r2SCAN gives Sn3GaNi4Y2 (P-4m2) an electrons per atom (filled shells, Ga 4p) of 2.4, a band centre from the Fermi level (filled shells, Ga 4p) of -3.26 eV, an electrons per atom (filled shells, Sn 5s) of 1.4, a band centre from the Fermi level (filled shells, Sn 5s) of -8.02 eV, an electrons per atom (filled shells, Sn 5p) of 3.0 and a band centre from the Fermi level (filled shells, Sn 5p) of -3.15 eV. r2SCAN predicts that In4AuCu2 (R-3m) has an electrons per atom (filled shells, In 5p) of 2.1 and a band centre from the Fermi level (filled shells, In 5p) of -3.34 eV. r2SCAN gives Hf3PTe3 (I4_132) an electrons per atom (filled shells, Hf 5d) of 3.1, a band centre from the Fermi level (filled shells, Hf 5d) of -3.29 eV, an electrons per atom (filled shells, P 3p) of 3.7, a band centre from the Fermi level (filled shells, P 3p) of -4.78 eV, an electrons per atom (filled shells, Te 5s) of 1.7 and a band centre from the Fermi level (filled shells, Te 5s) of -11.77 eV. r2SCAN predicts that InCoLa3 (C2/m) has an electrons per atom (filled shells, La 5d) of 2.2, a band centre from the Fermi level (filled shells, La 5d) of -1.49 eV, an electrons per atom (filled shells, La 4f) of 0.2, a band centre from the Fermi level (filled shells, La 4f) of -1.22 eV, an electrons per atom (filled shells, Co 3d) of 7.9 and a band centre from the Fermi level (filled shells, Co 3d) of -1.68 eV.